Calculated properties

| Crystal | Symmetry | Functional | Calculated E$_{g}$ [eV] |
|---|---|---|---|
| Co-Ag-Al compound CoAg$_{2}$Al | R-3m | r²SCAN+rVV10 | 0.00 |